| Crystal | System | Method | Remark | Result |
|---|---|---|---|---|
| neutral Ge atom interacting with a neutral Se atom in vacuum | lowest potential curve found, separated-atom asymptote set to zero | scalar-relativistic r2SCAN | not checked against measurements | pair interaction energy at an interatomic distance of 2 Å -4.965 eV |
| neutral C atom interacting with a neutral Cl atom in vacuum | lowest potential curve found, separated-atom asymptote set to zero | scalar-relativistic ωB97M-V | not checked against measurements | pair interaction energy at an interatomic distance of 0.35 Å 734.3 eV; pair interaction energy at an interatomic distance of 0.4 Å 523.6 eV; pair interaction energy at an interatomic distance of 0.45 Å 385.3 eV; pair interaction energy at an interatomic distance of 0.5 Å 292.2 eV; pair interaction energy at an interatomic distance of 0.6 Å 180.9 eV; pair interaction energy at an interatomic distance of 0.7 Å 114.8 eV |
| neutral Be atom interacting with a neutral C atom in vacuum | lowest potential curve found, separated-atom asymptote set to zero | scalar-relativistic CCSD(T) | not checked against measurements | pair interaction energy at an interatomic distance of 0.05 Å 5145.4 eV; pair interaction energy at an interatomic distance of 0.07 Å 3319.4 eV; pair interaction energy at an interatomic distance of 0.1 Å 2025.9 eV; pair interaction energy at an interatomic distance of 0.125 Å 1457.9 eV; pair interaction energy at an interatomic distance of 0.15 Å 1095.2 eV; pair interaction energy at an interatomic distance of 0.2 Å 664.4 eV |
| neutral Rb atom interacting with a neutral La atom in vacuum | lowest potential curve found, separated-atom asymptote set to zero | scalar-relativistic LDA | not checked against measurements | pair interaction energy at an interatomic distance of 2.4 Å 1.086 eV; pair interaction energy at an interatomic distance of 2.6 Å 0.158 eV; pair interaction energy at an interatomic distance of 2.8 Å -0.284 eV; pair interaction energy at an interatomic distance of 3 Å -0.516 eV; pair interaction energy at an interatomic distance of 3.25 Å -0.665 eV |
| neutral Cl atom interacting with a neutral Fe atom in vacuum | lowest potential curve found, separated-atom asymptote set to zero | scalar-relativistic Hartree-Fock | not checked against measurements | pair interaction energy at an interatomic distance of 1.1 Å 44.84 eV; pair interaction energy at an interatomic distance of 1.2 Å 29.81 eV; pair interaction energy at an interatomic distance of 1.3 Å 19.68 eV; pair interaction energy at an interatomic distance of 1.4 Å 12.67 eV; pair interaction energy at an interatomic distance of 1.5 Å 7.553 eV; pair interaction energy at an interatomic distance of 1.6 Å 3.796 eV |
| neutral Li atom interacting with a neutral Ti atom in vacuum | lowest potential curve found, separated-atom asymptote set to zero | scalar-relativistic PBE0 | not checked against measurements | pair interaction energy at an interatomic distance of 2.2 Å -0.340 eV |
| neutral Rh atom interacting with a neutral Te atom in vacuum | lowest potential curve found, separated-atom asymptote set to zero | scalar-relativistic LDA | not checked against measurements | pair interaction energy at an interatomic distance of 1.4 Å 40.75 eV; pair interaction energy at an interatomic distance of 1.5 Å 23.99 eV; pair interaction energy at an interatomic distance of 1.6 Å 13.11 eV; pair interaction energy at an interatomic distance of 1.8 Å 1.683 eV; pair interaction energy at an interatomic distance of 2 Å -2.727 eV; pair interaction energy at an interatomic distance of 2.2 Å -4.309 eV |
| neutral Pd atom interacting with a neutral La atom in vacuum | lowest potential curve found, separated-atom asymptote set to zero | scalar-relativistic PBE0 | not checked against measurements | pair interaction energy at an interatomic distance of 0.8 Å 687.0 eV; pair interaction energy at an interatomic distance of 0.9 Å 426.4 eV; pair interaction energy at an interatomic distance of 1 Å 261.3 eV; pair interaction energy at an interatomic distance of 1.1 Å 159.6 eV; pair interaction energy at an interatomic distance of 1.2 Å 97.70 eV; pair interaction energy at an interatomic distance of 1.3 Å 59.75 eV |
| neutral O atom interacting with a neutral Mg atom in vacuum | lowest potential curve found, separated-atom asymptote set to zero | scalar-relativistic CCSD(T) | not checked against measurements | pair interaction energy at an interatomic distance of 0.35 Å 705.8 eV; pair interaction energy at an interatomic distance of 0.4 Å 496.0 eV; pair interaction energy at an interatomic distance of 0.45 Å 355.0 eV; pair interaction energy at an interatomic distance of 0.5 Å 258.9 eV; pair interaction energy at an interatomic distance of 0.6 Å 145.8 eV; pair interaction energy at an interatomic distance of 0.7 Å 88.65 eV |
| neutral Se atom interacting with a neutral Pb atom in vacuum | lowest potential curve found, separated-atom asymptote set to zero | scalar-relativistic Hartree-Fock | not checked against measurements | pair interaction energy at an interatomic distance of 0.35 Å 9579.3 eV; pair interaction energy at an interatomic distance of 0.4 Å 6625.1 eV; pair interaction energy at an interatomic distance of 0.45 Å 4681.4 eV; pair interaction energy at an interatomic distance of 0.5 Å 3335.1 eV; pair interaction energy at an interatomic distance of 0.6 Å 1791.3 eV; pair interaction energy at an interatomic distance of 0.7 Å 1043.6 eV |
| an isolated pair of neutral Ca and Bi atoms | lowest electronic state found, relative to the separate atoms | scalar-relativistic MP2 | not checked against measurements; lacks spin-orbit coupling, which matters here | pair interaction energy at an interatomic distance of 1.8 Å 10.93 eV; pair interaction energy at an interatomic distance of 2 Å 5.229 eV; pair interaction energy at an interatomic distance of 2.2 Å 2.365 eV |
| neutral Rb atom interacting with a neutral Tl atom in vacuum | lowest potential curve found, separated-atom asymptote set to zero | scalar-relativistic CCSD(T) | not checked against measurements | pair interaction energy at an interatomic distance of 1 Å 270.5 eV |